DFT-LDA predicts that a neutral vacant sulfur site in galena (lead(II) sulfide) (Fm-3m, cubic) (lead-rich, 32 atoms/cell) (remark: doubtful: it includes the strain energy of another functional's geometry) has a formation energy E_f of 1.29 eV.
WC gives a neutral Cu interstitial in SnSiC2 (P63mc) (32-atom cell, from the pure elements) (remark: doubtful: it includes the strain energy of another functional's geometry) a formation energy E_f of 4.44 eV.
MACE-MPA-0 (machine-learned potential) gives a neutral native oxygen interstitial in KBa4Sb3O (I4/mcm, tetragonal) (36-site supercell, all Δμ = 0 relative to the elemental phases) a formation energy E_f of -2.50 eV.
GGA-PBE predicts that a neutral antimony antisite on the ruthenium site in marcasite-type ruthenium diantimonide (Sb-rich chemical potentials, 24 atoms per supercell, biaxial ε∥ = -2.4% in (001)) has a formation energy E_f of 2.87 eV.
PET-MAD-S 1.6 (machine-learned potential) predicts that a neutral H interstitial in GaCCl (P-3m1) (24-atom cell, from the pure elements) (remark: doubtful: it includes the strain energy of another functional's geometry) has a formation energy E_f of 0.62 eV.
r²SCAN predicts that a neutral tungsten antisite on the aluminum site (site 6 of 7) in WAl4 (P1, triclinic) (tungsten-rich, 30 atoms/cell) has a formation energy E_f of 0.84 eV.
DFT-LDA predicts that a neutral Mg vacancy in MgCd2ZnO4 (Amm2) (32-atom cell, from the pure elements) (remark: doubtful: it includes the strain energy of another functional's geometry) has a formation energy E_f of 9.00 eV.
r2SCAN+SOC predicts that a neutral vacant silicon site in Ti3MoSi2C6 (C2, monoclinic) (36-site supercell, all Δμ = 0 relative to the elemental phases) (remark: doubtful: it includes the strain energy of another functional's geometry) has a formation energy E_f of 3.39 eV.
DFT-LDA gives a neutral vacant oxygen site (site 1 of 5) in ordered Mg0.2Zn0.8O (Cm, monoclinic) (30-site supercell, all Δμ = 0 relative to the elemental phases) (remark: doubtful: it includes the strain energy of another functional's geometry) a formation energy E_f of 4.57 eV.
PW91 predicts that a neutral silicon antisite on the magnesium site (site 1 of 2) in ordered Mg2Ge0.5Si0.5O4 (P3m1, trigonal) (28-site supercell, all Δμ = 0 relative to the elemental phases) (remark: doubtful: it includes the strain energy of another functional's geometry) has a formation energy E_f of 5.30 eV.
GGA-PBE predicts that a neutral vacant oxygen site (site 3 of 3) in GeSi2O6 (C2, monoclinic) (36-site supercell, all Δμ = 0 relative to the elemental phases) (remark: doubtful: it includes the strain energy of another functional's geometry) has a formation energy E_f of 5.20 eV.
SevenNet-0+D3(BJ) (machine-learned potential) predicts that a neutral yttrium antisite on the aluminum site in yttrium orthoaluminate (R32, rhombohedral) (40-site supercell, all Δμ = 0 relative to the elemental phases) has a formation energy E_f of -1.48 eV.
GGA-PBE gives a neutral native oxygen interstitial in lithium oxide (Fm-3m, cubic) (lithium-rich, 48 atoms/cell) (remark: doubtful: it includes the strain energy of another functional's geometry) a formation energy E_f of 6.98 eV.
PBE+D3(BJ) gives a neutral Te vacancy in Sb2Se2Te (R3m) (under +3% of biaxial strain in the (0001) plane, 35-atom cell, from the pure elements) (remark: doubtful) a formation energy E_f of 1.66 eV.
GGA-PBE gives a neutral oxygen interstitial in HfTi2C3 (P-3m1, trigonal) (24-site supercell, all Δμ = 0 relative to the elemental phases) a formation energy E_f of 1.42 eV.
GGA-PBEsol predicts that a neutral calcium antisite on the aluminum site in C15 CaAl2 (aluminum-rich, 24 atoms/cell) has a formation energy E_f of 2.47 eV.
r²SCAN gives a neutral In-on-Ga antisite in In3GaPSb3 (Amm2) (32-atom cell, from the pure elements) a formation energy E_f of 0.11 eV.
PET-OMat-S+D3(BJ) (machine-learned potential) gives a neutral vacant nitrogen site (next to 6 Sc) in ordered Sc0.75In0.25N (Pm-3m, cubic) (32-site supercell, all Δμ = 0 relative to the elemental phases) a formation energy E_f of 4.29 eV.
revPBE+D3(BJ) predicts that a neutral vacant nitrogen site (4-fold site) in GaB2N2As (Cm, monoclinic) (36-site supercell, all Δμ = 0 relative to the elemental phases) (remark: doubtful: it includes the strain energy of another functional's geometry) has a formation energy E_f of 3.42 eV.
AM05 predicts that a neutral native oxygen interstitial in Ta3SbO10 (Pm, monoclinic) (28-site supercell, all Δμ = 0 relative to the elemental phases) (remark: doubtful: it includes the strain energy of another functional's geometry) has a formation energy E_f of 1.06 eV.
rev-vdW-DF2 predicts that a neutral native selenium interstitial in W3S4Se2 (P3m1, trigonal) (36-site supercell, all Δμ = 0 relative to the elemental phases) has a formation energy E_f of 2.73 eV.
MACE-MPA-0 (machine-learned potential) gives a neutral vacant yttrium site in Y2Al3N5 (R-3m, rhombohedral) (40-site supercell, all Δμ = 0 relative to the elemental phases) a formation energy E_f of 4.77 eV.
MACE-MPA-0+D3(BJ) (machine-learned potential) gives a neutral native oxygen interstitial in ordered Hf0.5Zr0.25Ti0.25O2 (I-42m, tetragonal) (24-site supercell, all Δμ = 0 relative to the elemental phases) a formation energy E_f of 1.84 eV.
MACE-MPA-0 (machine-learned potential) predicts that a neutral vacant oxygen site (5-fold site) in BTO (Cmm2, orthorhombic) ((110) biaxial strain ε = +2.4%, 40-atom cell, relative to the pure elements) has a formation energy E_f of 4.74 eV.
r²SCAN gives a neutral aluminum antisite on the arsenic site in ordered AlAs0.5P0.5 (P-4m2, tetragonal) (32-site supercell, all Δμ = 0 relative to the elemental phases) (remark: doubtful: it includes the strain energy of another functional's geometry) a formation energy E_f of 4.16 eV.
r²SCAN predicts that a neutral native nitrogen interstitial in δ-molybdenum mononitride (P63mc, hexagonal) (molybdenum-rich, 32 atoms/cell) has a formation energy E_f of 8.39 eV.
MACE-MPA-0 (machine-learned potential) gives a neutral vacant niobium site in cubic niobium monocarbide (carbon-rich, 54 atoms/cell) a formation energy E_f of 3.45 eV.
LAK gives a neutral S vacancy (next to 2 Bi and 1 Sb) in a sheet of BiSb3S3Te3 (20-atom cell, from the pure elements) (remark: doubtful: it includes the strain energy of another functional's geometry) a formation energy E_f of 1.68 eV.
PBE+D3(BJ) gives a neutral Se vacancy (next to 3 Ta) in TaMoSe4 (P-6m2) (24-atom cell, from the pure elements) a formation energy E_f of 2.92 eV.
PET-OMat-S (machine-learned potential) predicts that a neutral vacant tantalum site in ordered Ta0.5Nb0.5P (Imm2, orthorhombic) (36-site supercell, all Δμ = 0 relative to the elemental phases) has a formation energy E_f of 3.59 eV.
GGA-PBEsol gives a neutral vanadium antisite on the manganese site in B2 VMn (manganese-rich, 32 atoms/cell) a formation energy E_f of 1.30 eV.
GGA-PBEsol gives a neutral vacant germanium site in lanthanum aluminum germanide (I41md, tetragonal) (30-site supercell, all Δμ = 0 relative to the elemental phases) (remark: doubtful: it includes the strain energy of another functional's geometry) a formation energy E_f of 2.29 eV.